First-principles data

DFT (PBEsol) predicts that polar orthorhombic (Pca21) ZrO2 with Ge on 3.12% of the cation sites and uncompensated vacancies on 3.12% of the O sites (stress-free, one quasi-random Zr31GeO62 cell, uniform polarization reversal with the polar and spacer layers swapping roles) (remark: the same calculation in r2SCAN+rVV10 missed its lab check; real films switch at far lower fields) has a forward intrinsic coercive field (maximum-slope estimate from the switching path) of 9.0 MV/cm and an intrinsic Ec from the steepest slope of the path (backward) of 8.7 MV/cm.
DFT (PBEsol) predicts that Gd-doped wurtzite Ga0.75Sc0.25N with Gd on 12.5% of cation sites (σ = 0, Ga30Sc12Gd6N48 SQS (one configuration), homogeneous P reversal, wurtzite → h-BN-like → inverted wurtzite) (remark: the same calculation in r2SCAN+rVV10 missed its lab check; real films switch at far lower fields) has a forward intrinsic coercive field (maximum-slope estimate from the switching path) of 17.0 MV/cm and an intrinsic Ec from the steepest slope of the path (backward) of 17.5 MV/cm.
DFT (PBEsol) gives Mg-doped polar orthorhombic Hf0.5Zr0.5O2 (Pca2₁) with Mg on 3.12% of cation sites and charge-compensating vacancies on 1.56% of O sites ((111) layer under equibiaxial strain of -1%, one Zr16Hf15MgO63 special quasi-random cell, domain-wall-free switching through Pbcm with oxygen displaced across the cation layers) (remark: the same calculation in r2SCAN+rVV10 missed its lab check; real films switch at far lower fields) a forward intrinsic coercive field (maximum-slope estimate from the switching path) of 15.8 MV/cm and an intrinsic Ec from the steepest slope of the path (backward) of 15.9 MV/cm.
r2SCAN+rVV10 predicts that polar Pca2₁ orthorhombic ZrO2 (coherent (nucleation-free) switching with polar-spacer role reversal, (001) film, -1% biaxial strain) (remark: this method missed its lab check; real films switch at far lower fields) has a forward intrinsic coercive field (maximum-slope estimate from the switching path) of 11.1 MV/cm and an intrinsic Ec from the steepest slope of the path (backward) of 11.1 MV/cm.